SrCrMn2F8 (space group Cmmm, #65); DFT-HSE06 (remark: not the ground state); largest atomic spin magnetic moment 4.463 Bohr magnetons